DFT results

The (0001) face of Ti3PtAu2BN2 [P-3m1] was studied in RPBE, where its adsorption energy of atomic fluorine at the GGA-RPBE level equals 1.12 eV.

Within RPBE, the (111) face of LiCu6O8 [Fm-3m] (slab: large) is found to have an adsorption energy of atomic fluorine at the GGA-RPBE level of 0.83 eV.

Within RPBE, the (001) face of Cu2SbTe2 [Pnma] (slab: large) is found to have an adsorption energy of atomic fluorine at the GGA-RPBE level of 0.29 eV.

The (001) face of TiGeSb [P4/nmm] (slab: large) was studied in RPBE, where its adsorption energy of atomic fluorine at the GGA-RPBE level equals -0.16 eV.

The (0001) face of Ir2Pt [P-3m1] (slab: large) was studied in RPBE, where its adsorption energy of atomic fluorine at the GGA-RPBE level equals 0.94 eV.

Within RPBE, the (01-12) face of FeTiN2 [R3m] (slab: large) is found to have an adsorption energy of atomic fluorine at the GGA-RPBE level of -0.82 eV.

The (0001) surface of Cu13Be3Ge2 [P-6m2] was studied in RPBE, where its adsorption energy of atomic fluorine at the GGA-RPBE level equals -1.38 eV.